First-principles data

1. Am<sub>2</sub>OCl<sub>8</sub> (Immm): r2SCAN+rVV10 compression modulus 14 GPa
2. Y<sub>8</sub>SiSe<sub>3</sub>S<sub>4</sub> (R-3m): r2SCAN mean atomic volume 23 Å³/atom
3. InN<sub>2</sub>H<sub>5</sub>F<sub>2</sub> (P2<sub>1</sub>/c): r2SCAN+rVV10 shifted to the HSE06 gap n (E ∥ c, λ = 589 nm) 1.60, refractive index n at 589 nm for polarisation normal to (100) 1.61, refractive index n along [010] at λ = 589 nm 1.63
4. FeCdK<sub>2</sub>F<sub>6</sub> (I4/mmm): r2SCAN+U formation energy per atom -2.7 eV atom⁻¹
5. GaRhNiTi (F-43m): r2SCAN Ni–Ga nearest-neighbor distance 2.59 Å, Ti–Rh nearest-neighbor distance 2.59 Å
6. LiBeAs (P4/nmm): HSE06 computed smallest direct gap 1.92 eV, computed fundamental gap including spin–orbit effects 1.49 eV
7. NiMoSi (Pnma): r2SCAN V<sub>zz</sub> at the Mo nucleus 4.83 ×10²¹ V/m², molybdenum electric field gradient (EFG) asymmetry parameter 0.30, magnitude of the Mo quadrupole coupling constant 2.57 MHz, maximum molybdenum nuclear quadrupole resonance (NQR) frequency 0.757 MHz, V<sub>zz</sub> at the Ni nucleus 0.93 ×10²¹ V/m², nickel electric field gradient (EFG) asymmetry parameter 0.93
8. PaMn<sub>2</sub>Rb<sub>3</sub>O<sub>8</sub> (C2): r2SCAN+U shifted to the HSE06 gap computed absorption onset energy minus bandgap 0.12 eV, E<sub>onset</sub> (direct absorption, α = 10/μm) 2.50 eV, direct absorption coefficient at 589 nm 0.00 per μm, theoretical maximum power conversion efficiency of a 0.5 μm thick solar cell from direct absorption 13.8 %